Computed values

| Crystal | Symmetry | Case | Functional | Remark | Result |
|---|---|---|---|---|---|
| rock-salt hafnium nitride | Fm-3m, no. 225 | (001) facet, film 13.5 angstroms in thickness | GGA-PBEsol | - | mean distance to the nearest neighbour 2.195 Å; distance between the film's outermost nuclei 11.37 Å; shortest distance between two atoms 2.106 Å |
| ordered LiCl0.5Br0.5 | P4/mmm, no. 123 | (110) facet, film 10.7 angstroms in thickness | GGA-PBE | - | mean distance to the nearest neighbour 2.548 Å; distance between the film's outermost nuclei 8.442 Å; shortest distance between two atoms 2.420 Å |
| matlockite (PbFCl) | P4/nmm | (100) surface, 6.1 Å film | GGA-PBEsol | - | mean distance to the nearest neighbour 2.573 Å; distance between the film's outermost nuclei 4.320 Å; shortest distance between two atoms 2.310 Å |
| marshite (copper(I) iodide) | - | (110) facet, film 14.8 angstroms in thickness | r²SCAN | - | mean distance to the nearest neighbour 2.567 Å; distance between the film's outermost nuclei 13.08 Å; shortest distance between two atoms 2.526 Å |
| B2 ScCd | Pm-3m | (110) surface, 7.4 Å film | GGA-PBEsol | - | mean distance to the nearest neighbour 3.003 Å; distance between the film's outermost nuclei 4.919 Å; shortest distance between two atoms 2.992 Å |
| CoNiGeSi | Pmn21, no. 31 | (010) facet, film 15.8 angstroms in thickness | GGA-PBEsol | - | mean distance to the nearest neighbour 2.287 Å; distance between the film's outermost nuclei 15.08 Å; shortest distance between two atoms 2.229 Å |
| VMoO2 | P-3m1, no. 164 | (10-10) facet, film 4.7 angstroms in thickness | GGA-PBE | doubtful: the cells may differ in a second way, such as a distortion that only some of them made, so their differences needn't come from the stated change | mean distance to the nearest neighbour 2.062 Å; distance between the film's outermost nuclei 3.873 Å; shortest distance between two atoms 1.995 Å |
| LaYO3 (lanthanum yttrium oxide) | P3m1, no. 156 | (11-20) facet, film 5.7 angstroms in thickness | GGA-PBEsol | - | mean distance to the nearest neighbour 2.198 Å; distance between the film's outermost nuclei 4.403 Å; shortest distance between two atoms 2.060 Å |
| LaSbTe | P4/nmm, no. 129 | (100) facet, film 10.9 angstroms in thickness | GGA-PBEsol | - | mean distance to the nearest neighbour 3.103 Å; distance between the film's outermost nuclei 8.961 Å; shortest distance between two atoms 2.995 Å |
| CoNiAl2 | P21, no. 4 | (001) facet, film 9.1 angstroms in thickness | GGA-PBEsol | - | mean distance to the nearest neighbour 2.361 Å; distance between the film's outermost nuclei 8.322 Å; shortest distance between two atoms 2.327 Å |
| PtNi3 | C2/c, no. 15 | (001) facet, film 3.7 angstroms in thickness | GGA-PBE | - | mean distance to the nearest neighbour 2.438 Å; distance between the film's outermost nuclei 1.868 Å; shortest distance between two atoms 2.399 Å |
| Sc2Se2Te | R3m | sheet, 1 layer | rev-vdW-DF2 | - | mean distance to the nearest neighbour 2.738 Å; height between the outermost atoms 6.458 Å; lattice constant a 3.916 Å |